- Hf4ZrSe10 [#12]: PET-OMAD-S+D3(BJ) (machine-learned potential) lowest optical phonon at the zone centre (negative if imaginary) 57.26 cm⁻¹
- MgTi4InN2 [#187]: PBEsol lowest optical phonon at the zone centre (negative if imaginary) 79.86 cm⁻¹
- NbMo3 [R-3m]: PBEsol lowest optical phonon at the zone centre (negative if imaginary) 161.8 cm⁻¹
- CdHg4S2Se3 [#119]: PBEsol lowest optical phonon at the zone centre (negative if imaginary) 17.89 cm⁻¹
- RhCo4 [#139]: r²SCAN lowest optical phonon at the zone centre (negative if imaginary) 117.2 cm⁻¹
- Y3ZnGa2 [#123]: SevenNet-l3i5 (machine-learned potential) lowest optical phonon at the zone centre (negative if imaginary) 64.75 cm⁻¹
- AuCuSnBi [#156]: PET-MAD-S 1.6 (machine-learned potential) lowest optical phonon at the zone centre (negative if imaginary) 68.93 cm⁻¹
- CsRbPdS2 [Imm2]: PET-MAD-S 1.6 (machine-learned potential) lowest optical phonon at the zone centre (negative if imaginary) 48.85 cm⁻¹
- MgZn5O6 [#12]: PBEsol lowest optical phonon at the zone centre (negative if imaginary) 118.6 cm⁻¹
- Co4Pd [#166]: SevenNet-l3i5 (machine-learned potential) lowest optical phonon at the zone centre (negative if imaginary) 68.39 cm⁻¹
- Mg4ZnSe5 [R3m]: PBEsol lowest optical phonon at the zone centre (negative if imaginary) 32.69 cm⁻¹
- SrCa3Zn2 [#99]: PBEsol lowest optical phonon at the zone centre (negative if imaginary) 47.25 cm⁻¹
- Ta4VMo [P4/mmm]: PBEsol lowest optical phonon at the zone centre (negative if imaginary) 44.99 cm⁻¹
- Al3PAs2 [#186]: PBEsol lowest optical phonon at the zone centre (negative if imaginary) 44.80 cm⁻¹
- Co2Zn2Ga [#127]: PET-OMat-S (machine-learned potential) lowest optical phonon at the zone centre (negative if imaginary) 92.71 cm⁻¹
- BaMn3As3 [P63/m]: MACE-MPA-0 (machine-learned potential) lowest optical phonon at the zone centre (negative if imaginary) 66.41 cm⁻¹